Crystal & Symmetry & System & Method & Result \\
\hline
cubic Ni3Si (trinickel silicide) & Pm-3m, #221 & interstitial N atom (N_i), ground-state configuration, N adjacent to 6 Ni & DFT (r2SCAN) & d_min(N-Ni) 1.80 Å; d(N–nearest ideal Ni site) 1.73 Å \\
N_i at the Σ3 (111)[1-10] STGB in CsCl-type NiAl & - & solute coverage 7.04 atoms/nm² & DFT (r2SCAN) & minimum N–Ni separation 1.90 Å; minimum N–Al separation 2.03 Å; Bader-analysis charge state of the nitrogen solute (negative = electrons gained) -2.16 e; extra boundary-normal displacement of the grains compared with the clean boundary (positive = expansion) 0.10 Å \\
cubic Ni (nickel) & Fm-3m, #225 & N–vacancy complex, FM, N coordinated by 5 Ni & RPBE & d_min(N-Ni) 1.83 Å; distance from N to the nearest ideal Ni lattice site (vacant) 1.76 Å \\